Calculated properties

gas-phase dissociation HfMeCl3⁺ → HfCl3 + CH3⁺; ωB97M-V//ωB97X-D3(BJ) (remark: not checked against measurements); D(0 K) 3.32 eV
the gas-phase dissociation Rh(CO)(PF3)⁺ → Rh(CO)⁺ + PF3; ωB97M-V//ωB97X-D3(BJ) (remark: not checked against measurements; unsure, as CCSD(T) disagrees); D(0 K) 1.45 eV
gas-phase dissociation InCl(OtBu)⁻ → InCl + OtBu⁻; ωB97M-V//ωB97X-D3(BJ) (remark: not checked against measurements); D(0 K) 2.36 eV
MnI(CO)₅⁻(g) → Mn(CO)₅⁻(g) + I(g); ωB97M-V//ωB97X-D3(BJ) (remark: not checked against measurements; far from the other functionals; the double hybrid and the other functionals disagree); D(0 K) 1.55 eV
the gas-phase dissociation MoCl3(NCMe)⁺ → MoCl2(NCMe) + Cl⁺, NCMe: acetonitrile; ωB97M-V//ωB97X-D3(BJ) (remark: not checked against measurements); D(0 K) 9.07 eV
gas-phase dissociation As(OMe)3⁻ → As(OMe)2⁻ + OCH3; ωB97M-V//ωB97X-D3(BJ) (remark: not checked against measurements; the ion is at best metastable); D(0 K) 2.02 eV
gas-phase elimination of an atomic hydrogen anion from AsHI⁻ to leave AsI; ωB97M-V//ωB97X-D3(BJ) (remark: not checked against measurements); D(0 K) 3.72 eV
ZrHF⁻(g) → ZrH⁻(g) + F(g); ωB97M-V//ωB97X-D3(BJ) (remark: not checked against measurements); D(0 K) 6.88 eV
the gas-phase dissociation MoCp2H⁻ → MoCpH⁻ + Cp; ωB97M-V//ωB97X-D3(BJ) (remark: not checked against measurements); D(0 K) 4.67 eV
gas-phase dissociation Htriaz⁺ (rearranged) → triaz + H⁺, parent molecule: 1,3-diisopropyltriazene, triaz: the neutral radical of the 1,3-diisopropyltriazenido ligand; ωB97M-V//ωB97X-D3(BJ) (remark: not checked against measurements; the ion is at best metastable); D(0 K) 9.96 eV
dissociation of Cu(OAc)⁺ into Cu⁺ and OAc in the gas phase; ωB97M-V//ωB97X-D3(BJ) (remark: not checked against measurements; the double hybrid and the other functionals disagree); D(0 K) 2.76 eV
gas-phase dissociation MgH(NEtMe)⁻ → MgH + NEtMe⁻; ωB97M-V//ωB97X-D3(BJ) (remark: not checked against measurements); D(0 K) 2.50 eV
gas-phase dissociation InMe2Cl⁻ → InMe2 + Cl⁻; ωB97M-V//ωB97X-D3(BJ) (remark: not checked against measurements); D(0 K) 1.59 eV
gas-phase dissociation InMe3(OMe2)⁺ → InMe3⁺ + Me2O; ωB97M-V//ωB97X-D3(BJ) (remark: not checked against measurements); D(0 K) 1.14 eV
TeOCl⁺ → TeO⁺ + Cl (gas phase); ωB97M-V//ωB97X-D3(BJ) (remark: not checked against measurements); D(0 K) 2.67 eV
gas-phase dissociation ZnEt(NMe2)⁻ → Zn(NMe2) + C2H5⁻; ωB97M-V//ωB97X-D3(BJ) (remark: not checked against measurements; the ion is at best metastable); D(0 K) 2.94 eV
CF₃CH₂I⁻(g) → CF₃CH₂⁻(g) + I(g), parent molecule: 1,1,1-trifluoro-2-iodoethane; ωB97M-V//ωB97X-D3(BJ) (remark: not checked against measurements); D(0 K) 1.87 eV
gas-phase elimination of an atomic chlorine anion from SnCl₄(PH₃)⁻ to leave SnCl₃(PH₃); ωB97M-V//ωB97X-D3(BJ) (remark: not checked against measurements); D(0 K) 2.35 eV
the gas-phase dissociation RuClBr2⁺ → RuClBr + Br⁺; ωB97M-V//ωB97X-D3(BJ) (remark: not checked against measurements; a ground state's spin is unsure); D(0 K) 4.04 eV
the gas-phase dissociation GeMe(OMe)2⁻ → GeMe(OMe)⁻ + OCH3; ωB97M-V//ωB97X-D3(BJ) (remark: not checked against measurements); D(0 K) 3.75 eV
gas-phase dissociation Rh(allyl)(CO)3⁻ (rearranged) → Rh(allyl)(CO)2⁻ + CO; ωB97M-V//ωB97X-D3(BJ) (remark: not checked against measurements); D(0 K) 0.57 eV
the gas-phase dissociation GaMe2(PH3)⁻ → GaMe2⁻ + PH3; ωB97M-V//ωB97X-D3(BJ) (remark: not checked against measurements); D(0 K) 0.09 eV
gas-phase fragmentation [Ni(C₂H₄)(CO)₂]⁺ → [Ni(CO)₂]⁺ + C₂H₄; ωB97M-V//ωB97X-D3(BJ) (remark: not checked against measurements; far from the other functionals; the double hybrid and the other functionals disagree); D(0 K) 1.22 eV
SnOCl₂⁻(g) → SnOCl⁻(g) + Cl(g); ωB97M-V//ωB97X-D3(BJ) (remark: not checked against measurements); D(0 K) 2.63 eV